Relaxed structures from a DFT study of interstitial O near the interface of amorphous Al2O3 on amorphous InGa3Zn2O8

They can include metastable forms and reference structures, such as a clean host or a free molecule. Learned potentials proposed many of the starting structures, and made any amorphous part.

A periodic cell (Al52Ga30In10O159Zn20, charge -2), relaxed in r2SCAN:
271
Lattice="11 0 0 0 11 0 0 0 25.3497" pbc="T T T"
Ga 8.357 3.878 0.234
O 7.857 9.351 0.247
O 0.298 9.879 0.287
In 2.512 3.861 0.456
Zn 7.576 0.331 0.711
Zn 3.626 0.596 0.694
O 5.589 7.164 0.736
Ga 9.591 9.058 0.927
Ga 5.53 5.21 1.007
Ga 3.443 7.314 1.045
O 5.778 3.161 1.221
O 3.672 5.434 1.16
O 8.955 5.429 1.159
O 1.507 7.692 1.207
In 10.985 6.156 1.25
O 8.983 2.776 1.598
O 3.009 2.225 1.674
Zn 10.92 2.825 1.692
O 3.326 9.991 1.715
O 0.366 0.949 1.783
Zn 1.456 9.666 1.911
O 9.004 10.53 2.119
O 6.27 0.318 2.165
O 0.797 4.416 2.3
O 9.864 7.762 2.318
Ga 6.017 2.059 2.64
O 5.984 5.464 2.844
Zn 8.29 6.311 2.78
O 3.922 7.718 2.849
O 7.271 7.905 3.115
Ga 10.295 0.324 3.195
Zn 8.732 3.551 3.313
In 7.302 9.941 3.405
Ga 2.834 1.945 3.459
Ga 5.624 7.239 3.454
Ga 3.863 9.715 3.463
O 0.403 9.782 3.605
O 7.287 2.377 3.932
O 4.642 2.482 3.903
O 0.946 6.672 3.876
Ga 10.714 8.027 3.95
Zn 4.78 4.534 4.001
O 2.927 0.255 4.087
Ga 1.257 4.742 4.065
O 9.962 1.809 4.294
O 8.699 5.143 4.307
O 5.471 9.56 4.33
Zn 2.776 7.067 4.476
O 1.732 2.861 4.557
O 3.065 5.138 4.66
O 8.663 10.594 4.88
O 3.047 8.842 5.11
Zn 1.695 10.281 5.135
Ga 8.238 1.412 5.232
O 5.211 7.05 5.284
Ga 5.417 2.324 5.641
O 9.96 7.912 5.593
O 5.877 4.144 5.684
O 0.435 4.613 5.764
Zn 10.677 2.798 5.894
Ga 4.833 8.758 6.045
O 6.587 0.991 6.082
In 7.786 4.865 6.205
O 8.702 2.753 6.525
In 2.358 3.815 6.556
Zn 4.797 5.73 6.625
Zn 10.689 6.238 6.564
In 8.925 9.378 6.624
O 0.534 10.337 6.592
O 3.983 2.404 6.798
O 6.887 8.954 7.01
O 4.558 10.375 6.971
O 1.255 7.099 7.296
O 0.94 2.402 7.431
O 9.142 5.636 7.478
Ga 0.802 8.786 7.63
Ga 6.346 10.705 7.552
Zn 1.554 0.548 7.732
O 3.384 5.131 7.723
O 6.302 5.724 7.865
O 4.256 7.935 7.91
O 8.515 0.034 8.006
O 10.091 8.932 8.445
Ga 4.401 1.93 8.533
In 8.061 2.157 8.513
Zn 2.72 6.72 8.645
Ga 3.872 9.744 8.634
O 6.114 1.242 8.684
O 2.024 9.509 8.752
O 3.179 0.66 8.918
In 6.169 7.651 8.927
Ga 0.462 2.64 9.286
Ga 5.689 4.673 9.344
Zn 8.928 5.088 9.329
O 5.671 9.723 9.385
O 0.182 0.723 9.489
O 9.723 3.128 9.473
O 7.321 3.856 9.545
Ga 9.569 10.767 9.624
O 4.507 3.266 9.78
O 1.715 3.83 9.83
O 7.988 7.294 9.867
Ga 9.739 7.843 9.918
O 10.348 6.17 10.199
O 5.107 6.143 10.256
Zn 1.778 10.889 10.3
Zn 6.417 0.131 10.527
O 8.283 0.921 10.473
O 2.012 7.089 10.458
O 9.948 9.446 10.97
Ga 3.15 3.226 11.1
In 1.018 5.362 11.179
O 2.086 1.633 11.339
O 2.97 9.786 11.274
In 8.943 2.693 11.565
Zn 7.894 6.606 11.745
O 10.927 3.42 11.947
Ga 2.31 8.225 11.875
O 5.339 0.531 11.974
O 3.054 4.893 11.983
O 8.48 4.819 12.08
Ga 4.816 6.3 12.1
O 6.208 7.568 12.124
Zn 3.464 0.332 12.395
O 4.086 2.61 12.745
Ga 0.863 1.647 12.758
Ga 9.998 9.183 12.859
O 10.017 1.236 12.999
O 3.566 7.436 13.01
O 8.641 7.971 13.028
O 0.718 8.331 13.013
Ga 5.74 1.907 13.098
O 7.388 2.685 13.133
O 5.675 5.058 13.332
O 0.455 5.65 13.286
O 1.752 0.135 13.472
Ga 6.872 8.507 13.536
Al 10.931 4.04 13.623
Zn 3.752 4.245 13.706
Al 7.878 4.354 13.651
O 6.877 10.264 13.801
O 1.193 2.892 14.089
Al 0.619 7.057 14.277
O 9.872 10.043 14.508
O 9.46 3.851 14.57
O 7.668 5.754 14.73
Ga 9.652 0.886 14.789
Al 3.672 7.572 14.839
O 5.53 1.54 15.002
Al 5.858 5.757 15.043
O 5.801 7.664 14.96
O 3.347 9.395 15.047
Al 1.981 10.564 15.092
O 4.079 5.823 15.16
Al 6.547 0.068 15.267
O 2.004 6.894 15.29
O 10.333 7.33 15.432
O 3.225 3.53 15.579
Al 1.524 2.607 15.85
O 8.136 0.58 15.9
Al 2.516 5.249 15.938
Al 8.72 6.642 15.863
O 2.365 1.027 16.015
Al 10.025 9.03 16.027
O 10.639 1.921 16.073
Al 4.799 2.812 16.082
O 5.937 4.199 16.142
O 8.28 8.388 16.1
O 0.75 9.739 16.101
O 0.838 4.349 16.182
Al 9.879 3.631 16.41
O 5.786 9.927 16.38
Al 6.554 8.259 16.644
Al 4.122 9.517 16.646
O 9.091 5.237 16.918
O 8.147 2.984 17.023
O 4.142 7.814 17.005
O 6.878 6.454 17.093
Al 7.338 4.579 17.229
Al 8.066 1.331 17.515
O 4.46 2.075 17.625
O 2.685 5.426 17.675
O 3.028 10.309 17.674
O 1.671 2.593 17.826
Al 1.287 9.704 17.796
Al 2.825 1.134 17.896
O 10.27 9.164 18.104
O 10.405 3.52 18.248
Al 1.233 4.415 18.238
Al 3.007 7.095 18.16
O 6.63 0.666 18.302
O 1.521 8.043 18.272
O 6.851 8.614 18.392
O 9.443 0.865 18.52
Al 0.034 1.852 18.516
O 0.984 0.247 18.617
O 0.189 5.812 18.601
Al 9.524 5.121 18.919
Al 7.321 6.923 18.863
Al 10.841 7.508 18.948
O 7.549 4.868 19.01
O 9.066 6.95 19.066
Al 5.27 1.645 19.184
Al 6.467 10.122 19.344
Al 9.542 10.284 19.348
O 3.554 1.031 19.642
O 4.839 9.42 19.723
O 3.57 6.885 19.803
O 1.936 4.303 20.042
O 6.083 2.992 20.116
O 6.069 6.531 20.082
O 8.037 10.05 20.214
O 0.548 1.928 20.264
Al 1.046 0.194 20.497
Al 6.27 4.784 20.483
O 5.857 0.548 20.614
O 2.211 9.817 20.607
O 9.836 4.771 20.654
O 0.267 7.577 20.677
Al 5 7.888 20.685
Al 3.881 10.571 20.667
Al 3.014 5.532 20.776
O 10.507 10.357 20.797
Al 1.381 3.091 21.218
O 4.445 4.643 21.362
Al 6.664 1.912 21.471
Al 0.109 5.888 21.489
Al 1.828 8.192 21.537
O 6.322 8.597 21.716
O 1.868 6.274 21.899
O 3.665 8.224 21.93
Al 7.697 9.578 21.896
O 8.348 2.363 21.989
O 7.281 4.908 22.027
O 2.755 2.491 22.247
Al 8.988 4.26 22.153
O 1.089 0.423 22.302
O 0.44 3.981 22.384
O 4.018 10.986 22.476
Al 10.714 10.184 22.612
Al 4.205 3.443 22.653
O 9.185 9.059 22.73
O 5.707 2.515 22.841
O 9.861 6.063 22.752
O 7.205 0.085 22.883
Al 2.57 0.862 23.053
O 0.914 8.844 23.052
O 5.075 6.378 23.437
Al 8.517 1.346 23.461
Al 6.649 5.758 23.462
Al 4.284 7.898 23.516
Al 5.47 10.789 23.526
Al 9.31 7.478 23.561
O 10.02 0.467 23.9
O 9.321 3.804 23.958
Al 0.091 3.954 24.075
O 7.649 7.101 24.074
O 5.429 9.146 24.2
O 4.085 3.486 24.423
O 2.173 0.549 24.711
O 2.954 7.982 24.666
Al 5.744 2.607 24.77
O 6.68 4.567 24.847
Al 1.139 8.37 24.792
O 5.173 0.87 24.889
O 7.582 1.924 24.865
O 0.978 5.147 24.999
O 10.344 7.692 24.99
O 0.557 2.574 25.087
Al 6.635 8.184 25.095
Al 0.459 0.73 25.25

A periodic cell (Al52Ga30In10O159Zn20), relaxed in r2SCAN:
271
Lattice="11 0 0 0 11 0 0 0 25.3497" pbc="T T T"
Ga 8.354 3.902 0.231
O 7.856 9.37 0.226
O 0.273 9.899 0.283
In 2.511 3.893 0.425
Zn 7.547 0.323 0.712
Zn 3.603 0.665 0.677
O 5.609 7.19 0.752
Ga 9.575 9.084 0.926
Ga 5.534 5.229 0.959
Ga 3.42 7.331 1.01
O 5.781 3.185 1.204
O 3.675 5.46 1.158
O 8.935 5.457 1.167
O 1.498 7.718 1.2
In 10.968 6.183 1.251
O 8.967 2.815 1.611
O 2.982 2.28 1.667
Zn 10.913 2.861 1.69
O 3.283 10.09 1.723
O 0.35 0.981 1.76
Zn 1.431 9.697 1.899
O 8.966 10.548 2.135
O 6.256 0.345 2.182
O 0.767 4.455 2.326
O 9.848 7.79 2.326
Ga 6.022 2.091 2.618
O 5.991 5.495 2.804
Zn 8.287 6.397 2.774
O 3.906 7.806 2.787
O 7.243 7.985 3.126
Ga 10.273 0.372 3.151
Zn 8.678 3.672 3.273
Ga 5.602 7.274 3.328
Ga 2.805 2.005 3.448
Ga 3.836 9.847 3.447
In 7.269 10.003 3.468
O 0.36 9.822 3.591
O 4.628 2.538 3.86
O 7.261 2.453 3.942
Zn 4.749 4.574 3.907
O 0.928 6.708 3.875
Ga 10.69 8.064 3.961
O 2.856 0.337 4.121
Ga 1.244 4.802 4.077
O 9.988 1.85 4.271
O 8.707 5.231 4.311
Zn 2.772 7.127 4.339
O 5.401 9.752 4.397
O 1.735 2.934 4.573
O 3.083 5.199 4.681
O 8.638 10.675 4.926
O 2.93 8.909 5.041
Zn 1.583 10.349 5.11
Ga 8.29 1.517 5.206
O 5.128 7.204 5.162
Ga 5.465 2.446 5.559
O 5.881 4.255 5.628
O 10.014 7.992 5.638
Zn 10.695 2.882 5.844
O 0.5 4.68 5.824
Ga 4.6 8.837 5.976
O 6.627 1.137 6.1
In 7.795 4.973 6.215
Zn 4.779 5.849 6.422
O 8.741 2.849 6.502
In 2.42 3.854 6.53
Zn 10.724 6.311 6.593
O 4.026 2.424 6.734
In 9.102 9.568 6.689
O 0.521 10.306 6.659
O 4.516 10.435 6.993
O 7.067 9.152 7.197
O 0.937 2.417 7.417
O 1.336 7.055 7.41
Ga 6.298 10.802 7.37
O 9.178 5.707 7.494
Zn 1.54 0.56 7.725
O 6.296 5.997 7.658
Ga 0.84 8.74 7.714
O 3.61 5.083 7.754
O 4.199 8.027 7.793
O 8.826 0.249 8.078
Ga 4.439 1.906 8.444
In 8.023 2.216 8.485
O 10.12 8.861 8.46
O 6.118 1.152 8.692
Zn 2.843 6.696 8.697
Ga 3.847 9.769 8.671
In 6.172 7.809 8.784
O 2.005 9.566 8.827
O 3.138 0.742 8.903
Ga 5.444 4.825 8.954
O 7.12 3.991 9.109
Ga 0.334 2.715 9.172
Zn 8.771 5.138 9.281
O 9.632 3.214 9.552
O 5.47 9.677 9.622
O 0.212 0.884 9.742
O 4.502 3.284 9.657
O 1.56 3.949 9.767
Ga 9.571 10.923 9.776
O 7.823 7.34 9.937
Ga 9.56 7.907 9.918
O 4.857 6.268 9.993
Zn 1.857 0.028 10.336
O 10.113 6.227 10.335
Zn 6.304 0.197 10.542
O 8.2 0.988 10.576
O 2.019 6.962 10.555
Ga 3.039 3.35 10.743
O 9.853 9.487 10.985
In 0.764 5.377 11.203
O 2.92 9.788 11.293
O 2.423 1.766 11.484
In 9.119 2.62 11.673
Zn 7.852 6.399 11.709
Ga 4.454 6.329 11.804
Ga 2.155 8.261 11.871
O 5.252 0.906 12.002
O 3.329 4.732 11.957
O 0.049 3.472 12.105
O 8.37 4.595 12.077
O 6.085 7.017 12.342
Zn 3.572 0.161 12.48
Ga 1.01 1.647 12.731
Ga 9.876 9.129 12.849
O 10.218 1.148 12.94
O 3.46 7.456 12.947
O 8.509 7.905 12.925
O 0.624 8.332 13.018
O 0.639 5.667 13.32
Ga 6.099 1.711 13.365
O 7.784 2.367 13.441
O 1.875 0.119 13.477
Ga 6.763 8.29 13.528
O 6.033 4.487 13.583
O 5.159 3.332 13.714
Zn 3.299 3.971 13.719
Al 7.97 4.205 13.75
O 6.658 10.09 13.777
Al 0.18 4.082 13.894
O 1.532 2.868 14.015
Al 0.667 7.088 14.326
O 9.775 10.006 14.469
O 9.569 3.894 14.581
Ga 9.628 0.874 14.711
O 7.679 5.708 14.727
Al 3.718 7.491 14.78
O 4.07 5.676 14.933
O 5.747 7.53 15.003
O 3.38 9.319 15.049
O 5.563 1.297 15.136
Al 5.87 5.614 15.136
Al 2.021 10.508 15.106
O 2.059 6.891 15.332
Al 6.573 10.832 15.345
O 10.322 7.313 15.414
O 3.233 3.468 15.697
O 0.817 4.327 15.839
O 8.161 0.45 15.897
O 10.681 1.914 15.934
Al 1.571 2.553 15.873
Al 2.538 5.212 15.924
Al 8.726 6.588 15.873
O 2.376 0.972 16.026
Al 9.977 9.016 16.013
Al 4.838 2.729 16.07
O 8.242 8.328 16.087
O 0.722 9.709 16.051
O 5.924 4.143 16.282
Al 9.895 3.597 16.396
O 5.783 9.768 16.465
Al 6.539 8.133 16.715
Al 4.107 9.387 16.681
O 9.11 5.192 16.932
O 8.186 2.92 16.972
O 4.152 7.681 17.025
O 6.894 6.37 17.123
Al 7.371 4.505 17.289
Al 8.072 1.267 17.489
O 4.461 1.994 17.619
O 3 10.229 17.646
O 2.64 5.357 17.658
O 1.669 2.594 17.796
Al 1.248 9.664 17.767
Al 2.834 1.067 17.896
O 10.27 9.144 18.082
O 10.452 3.492 18.208
Al 2.974 7.029 18.171
O 1.503 8.001 18.247
O 6.647 0.609 18.291
Al 1.297 4.359 18.407
O 6.886 8.526 18.441
O 9.47 0.845 18.487
Al 0.047 1.822 18.534
O 1.008 0.234 18.587
O 0.227 5.756 18.625
Al 9.555 5.078 18.938
Al 7.351 6.848 18.912
O 7.599 4.8 19.05
Al 10.857 7.464 18.957
O 9.099 6.898 19.067
Al 5.267 1.588 19.178
Al 6.474 10.061 19.346
Al 9.551 10.267 19.337
O 3.536 0.979 19.638
O 4.827 9.37 19.677
O 3.559 6.824 19.8
O 6.078 2.932 20.121
O 1.989 4.256 20.106
O 6.06 6.457 20.08
O 8.052 10.056 20.204
O 0.577 1.916 20.255
Al 1.079 0.168 20.481
Al 6.259 4.719 20.508
O 5.835 0.486 20.599
O 2.219 9.78 20.6
O 9.869 4.726 20.669
O 0.283 7.539 20.68
Al 5.01 7.847 20.654
Al 3.898 10.521 20.664
Al 3.041 5.517 20.844
O 10.532 10.341 20.77
Al 1.395 3.041 21.271
O 4.47 4.616 21.396
Al 6.667 1.837 21.476
Al 0.124 5.861 21.525
Al 1.831 8.175 21.541
O 6.346 8.57 21.652
O 1.878 6.263 21.935
O 3.682 8.198 21.904
Al 7.701 9.571 21.882
O 8.348 2.351 21.978
O 7.281 4.89 22.029
Al 8.972 4.227 22.148
O 1.097 0.419 22.28
O 2.777 2.455 22.266
O 0.475 3.98 22.405
O 4.02 10.951 22.477
Al 10.716 10.187 22.594
Al 4.223 3.403 22.665
O 9.19 9.064 22.717
O 7.197 0.098 22.849
O 5.714 2.468 22.843
O 9.863 6.051 22.763
Al 2.576 0.825 23.05
O 0.912 8.846 23.044
Al 6.654 5.768 23.446
Al 8.525 1.355 23.463
O 5.077 6.387 23.465
Al 4.287 7.909 23.502
Al 5.471 10.801 23.529
Al 9.316 7.482 23.553
O 10.029 0.479 23.881
O 9.316 3.788 23.953
Al 0.081 3.974 24.083
O 7.653 7.11 24.057
O 5.446 9.147 24.168
O 4.105 3.492 24.427
O 2.156 0.551 24.704
O 2.952 8.013 24.65
Al 5.76 2.602 24.768
O 6.689 4.578 24.829
Al 1.125 8.391 24.787
O 5.176 0.869 24.902
O 7.584 1.916 24.868
O 0.966 5.172 25.007
O 10.336 7.705 24.992
O 0.557 2.599 25.089
Al 6.643 8.192 25.079
Al 0.445 0.752 25.234

A periodic cell (Al52Ga30In10O159Zn20), relaxed in r2SCAN:
271
Lattice="11 0 0 0 11 0 0 0 25.3497" pbc="T T T"
Ga 8.347 3.905 0.249
O 7.851 9.356 0.223
O 0.272 9.887 0.27
In 2.488 3.887 0.433
Zn 7.554 0.31 0.69
Zn 3.595 0.674 0.673
O 5.596 7.184 0.746
Ga 5.523 5.217 0.948
Ga 9.57 9.06 0.932
Ga 3.408 7.32 0.993
O 5.772 3.174 1.202
O 3.666 5.453 1.156
O 8.921 5.459 1.195
O 1.49 7.705 1.192
In 10.958 6.168 1.267
O 8.942 2.828 1.647
O 0.359 0.968 1.736
O 2.986 2.284 1.673
Zn 10.888 2.844 1.715
O 3.288 10.095 1.709
Zn 1.442 9.681 1.879
O 8.976 10.53 2.114
O 6.259 0.327 2.155
O 0.766 4.436 2.337
O 9.855 7.774 2.354
Ga 6.03 2.069 2.605
O 6.007 5.483 2.777
O 3.911 7.816 2.755
Zn 8.305 6.374 2.852
Ga 10.3 0.329 3.12
O 7.247 7.978 3.106
Zn 8.641 3.7 3.309
Ga 5.606 7.263 3.267
Ga 3.845 9.847 3.431
In 7.27 9.993 3.444
Ga 2.826 1.999 3.451
O 0.382 9.796 3.584
O 7.266 2.405 3.944
O 4.651 2.513 3.865
Zn 4.783 4.548 3.884
O 0.97 6.696 3.861
Ga 10.729 8.039 3.975
O 2.86 0.329 4.108
Ga 1.267 4.799 4.083
O 10.05 1.794 4.229
Zn 2.821 7.11 4.315
O 8.691 5.215 4.401
O 5.406 9.786 4.397
O 1.75 2.918 4.583
O 3.114 5.173 4.663
O 8.65 10.63 4.899
O 2.933 8.9 5.022
O 5.097 7.22 5.097
Zn 1.597 10.341 5.1
Ga 8.366 1.482 5.162
Ga 5.54 2.455 5.552
O 5.914 4.267 5.581
O 10.098 7.96 5.677
Zn 10.79 2.848 5.804
O 0.56 4.681 5.844
Ga 4.598 8.838 5.954
O 6.715 1.167 6.148
O 8.875 2.802 6.419
In 7.813 4.889 6.389
Zn 4.843 5.849 6.35
In 2.494 3.827 6.51
O 4.105 2.408 6.745
Zn 10.747 6.255 6.669
In 9.112 9.514 6.656
O 0.606 10.29 6.687
O 4.527 10.431 6.985
O 7.082 9.14 7.187
Ga 6.308 10.785 7.326
O 1.044 2.411 7.409
O 1.329 7.03 7.537
O 9.222 5.695 7.628
O 6.318 6.092 7.599
Zn 1.617 0.555 7.732
O 3.691 5.073 7.722
Ga 0.886 8.747 7.748
O 4.212 8.039 7.765
O 8.922 0.196 7.978
In 8.077 2.09 8.333
Ga 4.518 1.895 8.46
O 7.053 3.868 8.455
O 10.151 8.915 8.505
O 6.155 1.059 8.716
Zn 2.939 6.706 8.652
Ga 3.883 9.763 8.682
Ga 5.45 4.801 8.825
In 6.201 7.813 8.777
O 3.201 0.728 8.924
O 2.053 9.516 8.907
Ga 0.415 2.677 9.157
O 9.669 3.063 9.401
Zn 8.864 4.968 9.382
O 0.283 0.824 9.695
O 4.567 3.274 9.674
O 5.463 9.62 9.683
Ga 9.675 10.774 9.661
O 1.647 3.898 9.816
O 4.962 6.236 9.938
O 7.864 7.371 9.943
Ga 9.621 7.845 9.914
O 10.243 6.208 10.318
Zn 1.929 0.038 10.368
O 8.263 0.777 10.505
Zn 6.333 0.156 10.561
O 2.348 6.92 10.7
Ga 3.137 3.308 10.813
O 9.918 9.409 10.998
O 7.933 4.113 11.109
In 0.884 5.382 11.176
O 3.001 9.821 11.351
O 2.456 1.753 11.552
In 9.177 2.363 11.552
Ga 4.258 6.457 11.659
Zn 7.64 6.665 11.717
O 5.329 1.067 11.995
O 10.865 3.547 11.954
O 3.465 4.687 12.021
Ga 2.175 8.352 11.969
O 8.258 4.928 12.305
O 5.883 7.156 12.345
Zn 3.717 0.182 12.527
Ga 1.103 1.528 12.839
O 10.32 1.026 12.852
Ga 9.835 9.159 12.859
O 8.384 8.01 13.007
O 0.599 8.329 13.016
O 3.393 7.473 13.061
Ga 6.18 1.922 13.344
O 0.658 5.624 13.284
O 2.006 0.062 13.529
O 8.039 2.22 13.508
O 5.999 3.746 13.6
Ga 6.61 8.386 13.554
Al 0.006 4.051 13.654
Zn 4.126 4.237 13.747
O 6.463 10.177 13.781
Al 7.805 4.13 13.875
O 1.242 2.861 14.061
Al 0.705 7.045 14.278
O 9.72 10.05 14.475
Ga 9.471 0.956 14.615
O 9.525 4.066 14.607
O 7.484 5.649 14.818
Al 3.712 7.53 14.866
O 4.208 5.75 15.042
O 5.511 1.468 15.083
O 5.774 7.677 15.119
O 3.395 9.332 15.125
Al 2.04 10.499 15.175
O 2.066 6.813 15.322
O 10.328 7.298 15.314
Al 6.438 10.946 15.333
O 3.286 3.475 15.478
Al 5.875 5.856 15.656
Al 8.766 6.538 15.75
Al 1.458 2.546 15.841
O 8.051 0.46 15.883
O 10.549 1.933 15.902
Al 2.541 5.151 15.897
O 2.314 1.001 16.043
Al 9.991 9.011 15.966
O 0.85 4.301 16.123
O 8.302 8.264 16.121
O 0.713 9.678 16.056
Al 4.789 2.763 16.163
Al 9.88 3.623 16.405
O 5.842 4.176 16.479
O 5.765 9.867 16.531
Al 6.636 8.28 16.752
Al 4.107 9.393 16.766
O 8.15 2.919 16.947
O 9.036 5.226 16.942
O 4.093 7.678 17.028
O 6.734 6.428 17.191
Al 7.368 4.46 17.368
Al 8.043 1.262 17.478
O 2.7 5.326 17.638
O 4.382 1.989 17.655
O 2.945 10.243 17.652
O 1.615 2.561 17.814
Al 1.199 9.651 17.792
Al 2.755 1.068 17.927
O 10.264 9.14 18.107
O 10.373 3.489 18.231
Al 2.937 7.001 18.169
O 1.48 7.987 18.248
O 6.616 0.66 18.327
Al 1.244 4.37 18.258
O 9.436 0.84 18.482
O 6.926 8.59 18.478
O 0.962 0.23 18.607
Al 0 1.833 18.569
O 0.189 5.769 18.573
Al 7.327 6.881 18.947
Al 9.541 5.091 18.969
Al 10.831 7.464 18.964
O 7.584 4.817 19.089
O 9.07 6.904 19.108
Al 5.217 1.598 19.209
Al 9.535 10.272 19.349
Al 6.457 10.111 19.4
O 3.487 0.972 19.668
O 4.802 9.386 19.653
O 3.535 6.836 19.799
O 6.046 2.946 20.127
O 1.932 4.279 20.05
O 6.036 6.477 20.098
O 8.043 10.114 20.239
O 0.534 1.91 20.283
Al 1.056 0.165 20.495
Al 6.221 4.733 20.526
O 5.802 0.499 20.622
Al 4.979 7.863 20.648
O 2.185 9.763 20.593
O 9.863 4.726 20.685
O 0.273 7.513 20.683
Al 3.856 10.505 20.675
Al 3.005 5.506 20.809
O 10.514 10.33 20.784
Al 1.376 3.069 21.238
O 4.438 4.62 21.383
Al 6.649 1.854 21.483
Al 0.125 5.845 21.545
Al 1.812 8.163 21.539
O 6.323 8.615 21.622
O 1.883 6.261 21.939
O 3.669 8.223 21.9
Al 7.691 9.588 21.9
O 8.329 2.364 21.981
O 7.26 4.897 22.033
O 2.754 2.468 22.247
Al 8.951 4.238 22.158
O 1.088 0.398 22.291
O 0.482 3.997 22.409
O 3.997 10.953 22.48
Al 10.703 10.178 22.604
Al 4.195 3.416 22.665
O 9.173 9.061 22.73
O 5.695 2.488 22.843
O 9.851 6.047 22.773
O 7.183 0.108 22.863
Al 2.561 0.844 23.046
O 0.888 8.824 23.042
Al 8.517 1.367 23.465
Al 6.637 5.767 23.452
O 5.062 6.39 23.45
Al 4.272 7.912 23.495
Al 5.453 10.8 23.526
Al 9.303 7.478 23.56
O 10.017 0.482 23.881
O 9.304 3.79 23.961
Al 0.071 3.978 24.086
O 7.635 7.11 24.051
O 5.438 9.144 24.16
O 4.084 3.495 24.428
O 2.938 8.009 24.641
O 2.151 0.572 24.701
Al 5.747 2.602 24.765
O 6.679 4.577 24.831
Al 1.109 8.375 24.783
O 5.164 0.872 24.893
O 7.578 1.922 24.873
O 0.953 5.176 25.013
O 10.317 7.692 25.004
O 0.539 2.604 25.096
Al 6.631 8.19 25.078
Al 0.439 0.752 25.227
